Calculated properties

Task: estimate the ωB97X-D3(BJ) result for gaseous BO2⁺ (triplet, cation of: boron dioxide).
Answer: Hirshfeld charge on B 0.72 e, Hirshfeld charge on each O atom 0.14 e, spin population (Hirshfeld) of the boron atom 0.06 and unpaired spin population on each oxygen from Hirshfeld analysis 0.97

Task: estimate the HSE06 hybrid DFT result for tetragonal (P42/nmc) HfO2 co-doped with La on 6.25% and Y on 6.25% of the cation sites, with compensating vacancies on 3.12% of the O sites (zero external stress, random alloy modelled by one Hf28La2Y2O62 SQS) (remark: not checked against measurements; the tetragonal cell is distorted, and is tetragonal only on average).
Answer: minimum pseudocubic lattice parameter 5.128 Å, intermediate pseudocubic lattice constant 5.129 Å and longest cell edge in the pseudocubic setting 5.174 Å

Task: estimate the HISS result for molecular O2 at an interstitial site in a-In-Ga-O (In:Ga atomic ratio 2:1) (adjacent to a void, where the 0 charge state is a spin-triplet O2 molecule with one O coordinated to In at 2.62 Å and the other to no cation) (remark: a learned potential made the glass; not checked against measurements, and a related check on crystals missed; one site in one model).
Answer: correlation energy U including structural relaxation 0.40 eV

Task: estimate the TASK result for an O vacancy with 2 N in place of 2 O beside it near the interface of amorphous Al2O3 on amorphous InGaZnO4 (0.4 Å into the amorphous Al2O3 from interface 2) (remark: one site in one model; shallow levels aren't counted; a nearby site is lower; a lower state of another sort isn't counted; the defect moves or rebonds away from this site; includes a wider rearrangement of the stack).
Answer: equilibrium trap charge state with EF at Ev of a-InGaZnO4 4 e and stable charge state with the Fermi level at the conduction band minimum of a-InGaZnO4 0.00 e